Simulation summary

DFT (r2SCAN) gives MnAgZnIn (P4mm) a unit-cell parameter a of 3.099 Å, a unit-cell parameter c of 7.051 Å, a density of 8.414 g/cm3, an average nearest-neighbour interatomic distance of 2.726 Å, a minimum distance from Ag to its nearest neighbors of 2.726 Å and a d_max from Ag to its first coordination shell of 3.104 Å.